- Ba2SrRu3O9 (R-3m): r²SCAN (remark: doubtful: the cell and its end members may not have kept one structure) mixing energy relative to BaRuO3 and SrRuO3 in the R-3m structure 3.716 meV/atom